Calculated properties

formula  space group  case  theory  remark  result  measured
hydroxylated monoclinic HfO2(-111), with 2.3 terminal OH and 2.3 bridging OH per nm²  -  band of the Si-O stretch of O bonded to Hf and Si (one mode per cell) at the reacting site after the step O-H* + SiMe2(NMe2)2 → O-SiMe2(NMe2)* + HNMe2, 1.3 nm² cell  rev-vdW-DF2  not checked against measurements; the product may have lower forms  infrared intensity (per cell, field normal to the surface) 140 km/mol  -
gaseous WOCl4(PMe3)⁺  -  doublet, in loosely held pieces, cation of: tetrachlorooxo(trimethylphosphine)tungsten  ωB97X-D3(BJ)  -  zero-point energy 3.357 eV  -
amorphous In-Ga-Zn oxide (In:Ga:Zn = 5:1:6)  -  O atom (of those within 4 Å) whose 1s level changes most at an O vacancy (charge 0)  r²SCAN with half a core hole  such values missed their lab check; a learned potential made the glass; some sites may ionize in a larger cell; some sites include a lasting rearrangement of the glass  centroid of the O K-edge absorption (over 528 to 548 eV, with 1 eV broadening, calibrated to ZnO's measured peak, highest of 15 sites) 538.96 eV; scatter (1σ) of the centroid of the O K-edge absorption (over 15 sites) 0.28 eV; shift of the onset of the O K-edge absorption (relative to the same atom without the defect, mean over 15 sites) -0.22 eV; shift of the onset of the O K-edge absorption (relative to the same atom without the defect, lowest of 15 sites) -0.60 eV; shift of the onset of the O K-edge absorption (relative to the same atom without the defect, highest of 15 sites) 0.53 eV; scatter (1σ) of the shift of the onset of the O K-edge absorption (over 15 sites) 0.34 eV  -
HfO2 in the monoclinic P21/c structure, La content 6.25% of cation sites, oxygen-vacancy content 1.56% compensating and 3.12% uncompensated, per oxygen site  -  stress-free, one quasi-random Hf30La2O61 cell  r²SCAN+rVV10  -  effective coordination number of La 5.4; mean bond length of La 2.419 Å; effective coordination number of Hf 6.5; mean bond length of Hf 2.124 Å; effective coordination number of O 3.3; mean bond length of O 2.129 Å  -
gas-phase ion-pair formation e⁻ + TeH(NMe2) → Te(NMe2)⁺ + H⁻ + e⁻  -  -  ωB97M-V//ωB97X-D3(BJ)  not checked against measurements; spin-contaminated  thermochemical threshold energy at 0 K 9.27 eV  -
single gas-phase pair of neutral Be and Rb atoms  -  lowest electronic state found  scalar-relativistic r²SCAN  -  highest occupied orbital energy (0.1 Å apart) -3.65 eV; highest occupied orbital energy (0.125 Å apart) -3.56 eV; highest occupied orbital energy (0.15 Å apart) -3.51 eV; highest occupied orbital energy (0.2 Å apart) -3.52 eV; highest occupied orbital energy (0.25 Å apart) -3.58 eV; highest occupied orbital energy (0.3 Å apart) -3.52 eV  -
α-cristobalite SiO2(101) with 4.9 single silanols per nm²  -  C atom (in C12H15HfO; bonded to 3 C and Hf; one of 2 alike) of the adsorbed product of the step O-Hf(MeCp)2(OMe)* + H2O + H2O → O-Hf(MeCp)2(OH)* + MeOH + H2O (earlier: Hf(MeCp)2Me(OMe) binds at O-H and loses Me as CH4), coverage 0.61 per nm²  r²SCAN on r²SCAN+rVV10 geometries  the product may have lower forms  Bader charge of C (ground state) -0.17 e; Bader charge of C (with the core hole, counting its charge) -1.27 e; adsorbate's gain of Bader electrons with the core hole (which overstates the charge transfer) 0.09; range of the initial-state C 1s shifts over the like atoms (highest less lowest) 0.16 eV  -
PdHg  P213  -  DFT (r2SCAN)  -  lattice constant a 5.253 Å  a = 5.22 Å (FeSi type (B20))
p(2×2) asymmetric-dimer reconstruction of clean Si(100)  -  Ti atom (in I3Ti; bonded to 3 I, and to 3 Si of the surface) of reacted TiI4 (split into I3Ti (on Si) and I (on Si)), coverage 0.85 per nm²  r²SCAN ΔSCF on r²SCAN+rVV10 geometries  not checked against measurements; other products may be lower; less sure for a transition metal in a compound  initial-state part of the Ti 2p3/2 shift (relative to Ti bonded to 4 I in gaseous titanium tetraiodide) -0.71 eV  -
Si–N bond scission by N(CH3)4⁺/OH⁻ in water for the SiF3-N(SiH3)2 cluster model of silicon nitride  -  3 further explicit waters, etchant at 1 mol/L, its parts already together, an alternative to the lowest path found, associative path  ωB97M-V/SMD//B3LYP-D4  this method missed its lab check; rough, as a constrained structure stands in for a saddle; ωB97M-V's Si-N barriers are far below those from measured etch rates  Gibbs energy barrier at 25 °C (largest rise from the reactants or any minimum reached first) 87.3 kJ/mol  -
TiN (titanium nitride)  Fm-3m  freestanding 0.64 nm thick membrane with (100) surface orientation, made, 3 atomic layers, with 5.6 N atoms/nm² adsorbed in an ordered layer on the top face  PBEsol on rescaled r²SCAN geometries  not checked against measurements  adsorption energy per N atom (against ½ N2, negative if bound, without zero-point energy) 1.15 eV  -
O_i in a-In-Ga-Zn-O (In:Ga:Zn = 10:1:1)  -  at a site where it rests at charge 0 as a peroxide ion, with O bonded to Ga at 1.87 Å, In at 2.24 Å, and O bonded to In at 2.21 Å, In at 2.30 Å  HSE06 (relaxed in HSE06)  a learned potential made the glass; not checked against measurements, and a related check on crystals missed; one site in one model  effective correlation energy U -1.40 eV  -